First-principles data

At the HSE06 level, the Ca-Lu pair (Ca(Hf)–Lu(Hf)) in baddeleyite-type HfO₂ (remark: the host may rearrange around Ca_Hf–Lu_Hf(-1); the host may rearrange around Ca_Hf(0)) shows an E_bind (energy cost of separating the pair) for Ca(Hf)× + Lu(Hf)′ -> (Ca(Hf)-Lu(Hf))′ of 0.43 eV.